Mg2YPd (Cmcm), Pt substituting for Pd, 1 in 6 / HSE06 / DOS within ~0.4 eV of E_F 0.459 states/eV per atom
Al4As3InP2 (I-4m2), Ti atom occupying an In lattice site, 1 in 5 / r2SCAN0 / theoretical largest gap near E_F 2.886 eV / theoretical energy gap between occupied and unoccupied states 2.886 eV / net spin magnetisation per cell 1 Bohr magnetons / largest local magnetic moment (spin contribution) 0.929 Bohr magnetons
Al9BaMn2 (P6/mmm), Sn atom occupying an Al lattice site (2-fold site), 5.56% Sn / PBEsol+DMFT / highest long-lived on-site d-electron moment in the paramagnetic (PM) phase 1.071 Bohr magnetons / maximum short-time (τ = 0) d-shell moment 2.086 Bohr magnetons
PtV (P4/mmm), (101) surface, 11.0 Å film / HSE06 / DOS within ~0.2 eV of E_F 0.725 states/eV per atom
Hf3RhSb2Zr3 (P31m), Ta atom occupying a Hf lattice site, 1 in 9 / PBEsol / substitution energy 0.7 eV
CaMnRuSi2 (I-4m2), (100) surface, 7.9 Å film / HSE06 / theoretical bandgap 0.0 eV
Co8Sc3Zr (R3m), Cd atom occupying a Sc lattice site (next to 12 Co, 1 Sc and 3 Zr), 1 in 9 / HSE06 (remark: doubtful) / substitution energy -21.2 eV
Co2MnPt5 (Fmm2) / MACE-MPA-0 (machine-learned potential) / E_form -0.1 eV per atom
AgIn5Y (P4/mmm), Al atom occupying an In lattice site (12-fold site), 3.33% Al / r²SCAN / lattice constant a 4.798 Å / c-axis length 7.423 Å / average distance from the dopant site to its 12 nearest neighbors 3.229 Å / volume change per atom -0.650 %
Au2CsO2Rb (Immm) / MACE-MPA-0 (machine-learned potential) / transverse sound velocity v_t of the polycrystalline aggregate 1.224 km s⁻¹ / Debye temperature Θ_D from the average sound velocity 136.1 K
calcium iridate (Cmcm), In atom occupying an Ir lattice site, 1 in 6 / r²SCAN / lattice constant a 3.172 Å / unit cell dimension b 9.892 Å / c-axis length 7.332 Å / average distance from the dopant site to its 6 nearest neighbors 2.139 Å / volume change per atom 2.175 %
AsFLaRh (P4/nmm), (101) surface, 3.6 Å film / PBEsol / DOS within ~0.2 eV of E_F 0.277 states/eV per atom
PdPtSeTe3, neutral vacancy on the Se sublattice in a sheet, 24-atom cell, from the pure elements / vdW-DF-cx (remark: doubtful: it includes the strain energy of another functional's geometry) / energy of formation 0.8 eV
InSnSb (R3m) / mBEEF / theoretical bandgap 0.0 eV
neptunium monosulfide (Fm-3m), neutral S self-interstitial, 32-atom cell, S-rich / MACE-MPA-0 (machine-learned potential) / energy of formation 1.8 eV
Heusler TiCo2Al (Fm-3m), Sn substituting for Al, 1 in 8 / PBEsol / DOS within ~0.4 eV of E_F 0.569 states/eV per atom / degree of spin polarisation around E_F 36.25 % / net spin magnetisation per cell 8.85 Bohr magnetons / largest local magnetic moment (spin contribution) 0.729 Bohr magnetons
Ag3Pd5 (Fmmm), (110) surface, 6.8 Å film / HSE06 (remark: doubtful: it includes the strain energy of another functional's geometry) / surface energy 1.1 J/m^2
CdI4V, 2D form / HSE06 / theoretical largest gap near E_F 2.436 eV / theoretical energy gap between occupied and unoccupied states 2.436 eV / largest local magnetic moment (spin contribution) 2.680 Bohr magnetons
GeV5 (Cmmm), (100) surface, 10.3 Å film / HISS / theoretical bandgap 0.0 eV
CuAu-type IrNb, Li atom occupying a Nb lattice site, 1 in 16 / r²SCAN / lattice constant a 2.869 Å / c-axis length 3.820 Å / average distance from the dopant site to its 12 nearest neighbors 2.760 Å / volume change per atom -0.773 %
CdGeNa2O4 (I-4) / r²SCAN / compression modulus 71 GPa
Ir3Zn (P-6m2), (11-20) surface, 5.4 Å film / HSE06 (remark: doubtful: it includes the strain energy of another functional's geometry) / surface energy 2.7 J/m^2
Cd3SSe2 (P63mc), (10-10) surface, 7.3 Å film / r²SCAN / ionization potential 6.0 eV
Sc2FePt (Fm-3m), Al substituting for Fe, 1 in 8 / PBEsol / lattice constant a 6.367 Å / average distance from the dopant site to its 8 nearest neighbors 2.843 Å / volume change per atom 1.972 %
CeNiSb2 (P4/nmm) / PBEsol / DOS within ~0.4 eV of E_F 2.065 states/eV per atom
InLa5Se4 (I4/m) / AM05 / DOS within ~0.2 eV of E_F 0.488 states/eV per atom
Al3Cu8 (C2/m), (100) surface, 11.9 Å film / HSE06 / work function 4.3 eV
AgCa6Pt5, (010)-oriented film, about 7 Å thick ({110} on the underlying cubic axes) / PBEsol / lattice constant a 4.873 Å / unit cell dimension b 6.982 Å / nearest-neighbor distance averaged over all atoms 2.916 Å / thickness d from the bottommost to the topmost atom 5.129 Å
AsBrS (P21/m) / HSE06+D3 / theoretical bandgap 1.9 eV; vs observed: AsBrS (phase not stated): optical gap 2.67 eV (absorption edge)
Al6NbTi5 (Immm), (001) surface, 11.9 Å film / PET-OMat-S (machine-learned potential) / surface energy 1.6 J/m^2
Al2LaNiRh (Cmme), Ir atom occupying a Rh lattice site, 1 in 6 / r²SCAN / lattice constant a 6.068 Å / unit cell dimension b 6.072 Å / c-axis length 9.862 Å / average distance from the dopant site to its 4 nearest neighbors 2.473 Å / volume change per atom 0.056 %
In2Mg5Sn2 (C2/m) / SOGGA / DOS within ~0.2 eV of E_F 0.407 states/eV per atom